First-principles data

1. Nb2Pd3Pt3 [Pmmn], 2 + 2 superlattice: BLYP electronic density of states near the Fermi level (within about 0.4 eV) 0.548 states/eV per atom
2. TaMoCr2C2 [Pm]: DFT (r2SCAN) electronic density of states near the Fermi level (within about 0.4 eV) 0.725 states/eV per atom
3. rock salt titanium(III) nitride [Fm-3m]: DFT (r2SCAN) electronic density of states near the Fermi level (within about 0.4 eV) 0.413 states/eV per atom
4. HfTiI5Br [Amm2], 2 + 2 superlattice: DFT (LDA) electronic density of states near the Fermi level (within about 0.4 eV) 0.559 states/eV per atom
5. Ta5Cu [P4/mmm]: DFT (PBEsol) electronic density of states near the Fermi level (within about 0.4 eV) 0.996 states/eV per atom
6. ordered Ta₀.₅Nb₀.₅Pd₃ [P2₁/m], superlattice period 2 + 2: DFT (PBEsol) electronic density of states near the Fermi level (within about 0.4 eV) 0.554 states/eV per atom
7. LaCeCu2Si2 [P-3m1], 1 + 1 superlattice: DFT (r2SCAN) electronic density of states near the Fermi level (within about 0.4 eV) 1.476 states/eV per atom, near-EF spin polarization 53.90 %, largest atomic spin magnetic moment 0.460 μB
8. PdIrHf₂Si₂ [Pmc2₁], superlattice period 1 + 1: vdW-DF3-opt2 electronic density of states near the Fermi level (within about 0.4 eV) 0.519 states/eV per atom
9. Au₃Cu₃Pt₂ [P2/m], superlattice period 1 + 1: DFT (PBEsol) electronic density of states near the Fermi level (within about 0.4 eV) 0.363 states/eV per atom
10. Al₂PtNiZr₈ [P422]: DFT (r2SCAN) electronic density of states near the Fermi level (within about 0.4 eV) 1.195 states/eV per atom
11. GaAuTa₄ [I422]: DFT (PBEsol) electronic density of states near the Fermi level (within about 0.4 eV) 0.637 states/eV per atom
12. RhTa₆Sb [Pm-3], superlattice period 1 + 1: DFT (PBEsol) electronic density of states near the Fermi level (within about 0.4 eV) 1.046 states/eV per atom
13. MgCa₃N [Pm-3m]: DFT (LDA) electronic density of states near the Fermi level (within about 0.4 eV) 0.699 states/eV per atom
14. Mo2Cu3Ni3 [P-6m2]: r²SCAN+rVV10 electronic density of states near the Fermi level (within about 0.4 eV) 1.105 states/eV per atom
15. Hf3Zr3PtPd [R3], 1 + 1 superlattice: DFT (r2SCAN) electronic density of states near the Fermi level (within about 0.4 eV) 1.031 states/eV per atom
16. B2 AlIr: hybrid DFT (HSE06) electronic density of states near the Fermi level (within about 0.4 eV) 0.207 states/eV per atom
17. MoVHf₈ [P2/m], superlattice period 1 + 1: DFT (PBEsol) electronic density of states near the Fermi level (within about 0.4 eV) 1.093 states/eV per atom, near-EF spin polarization -7.17 %, largest atomic spin magnetic moment 1.190 μB
18. AgInS₂ (silver indium disulfide) [R3m]: DFT (PBEsol) electronic density of states near the Fermi level (within about 0.4 eV) 0.169 states/eV per atom
19. Mo₃NbTa₂ [C2/m]: WC electronic density of states near the Fermi level (within about 0.4 eV) 0.713 states/eV per atom
20. Pt₂TaMg [P4/mmm]: hybrid DFT (HSE06) electronic density of states near the Fermi level (within about 0.4 eV) 0.289 states/eV per atom
21. NbTaS [P2₁/m], superlattice period 2 + 2: rVV10 electronic density of states near the Fermi level (within about 0.4 eV) 0.600 states/eV per atom, Voigt–Reuss–Hill shear modulus 52.71 GPa, Hill-averaged Young's modulus 130.4 GPa, isotropic Poisson ratio (VRH) 0.237, speed of sound (longitudinal, polycrystalline) 4.021 km/s, transverse elastic wave velocity in the polycrystal 2.362 km/s
22. SnCu₂ZrHfSiP₂ [Pmm2], superlattice period 1 + 1: MS1 electronic density of states near the Fermi level (within about 0.4 eV) 0.168 states/eV per atom
23. Co4Ag2AlSn [P4/mmm], 1 + 1 superlattice: DFT (r2SCAN) (remark: doubtful: it relaxed to a cell whose proportions differ from the given one's by over 8%) electronic density of states near the Fermi level (within about 0.4 eV) 0.571 states/eV per atom, near-EF spin polarization -40.28 %, largest atomic spin magnetic moment 1.579 μB, orbital contribution to the magnetic moment of the most magnetic element 0.082 μB
24. InPtBaGe₂ [I4mm]: HISS electronic density of states near the Fermi level (within about 0.4 eV) 0.263 states/eV per atom
25. RuWTa₄ [P4/mmm]: DFT (PBEsol) electronic density of states near the Fermi level (within about 0.4 eV) 0.551 states/eV per atom
26. Pd₂CaSiP [I4mm]: DFT (r2SCAN) electronic density of states near the Fermi level (within about 0.4 eV) 0.411 states/eV per atom
27. ordered Hf₂In₀.₅Ga₀.₅ [C2/m]: DFT (r2SCAN) electronic density of states near the Fermi level (within about 0.4 eV) 0.423 states/eV per atom
28. HfPdRuCu [P4/mmm], 1 + 1 superlattice: hybrid DFT (HSE06) electronic density of states near the Fermi level (within about 0.4 eV) 0.392 states/eV per atom
29. B2 YMg: TM electronic density of states near the Fermi level (within about 0.4 eV) 1.054 states/eV per atom
30. MnRh5 [Cmmm]: WC electronic density of states near the Fermi level (within about 0.4 eV) 1.179 states/eV per atom, near-EF spin polarization 24.98 %, largest atomic spin magnetic moment 2.696 μB
31. Sn₄AuNi [P4/mmm]: optB88-vdW electronic density of states near the Fermi level (within about 0.4 eV) 0.461 states/eV per atom
32. GaAlTiCd [Pmmm], superlattice period 1 + 1: DFT (r2SCAN) electronic density of states near the Fermi level (within about 0.4 eV) 0.347 states/eV per atom, Voigt–Reuss–Hill shear modulus 64.17 GPa, Hill-averaged Young's modulus 159.9 GPa, isotropic Poisson ratio (VRH) 0.246, speed of sound (longitudinal, polycrystalline) 5.457 km/s, transverse elastic wave velocity in the polycrystal 3.167 km/s